| formula | case | functional | equilibrium length of the product's newly created Al-O bond [Å] |
|---|---|---|---|
| (101) surface of α-cristobalite SiO₂ with 4.9 Q³ silanols per nm² | reaction O-H* + Al(OMe)3 → O-Al(OMe)2* + MeOH (first ligand exchange), calculated in a cell of 1.63 square nanometers | r2SCAN+rVV10 | 1.72 |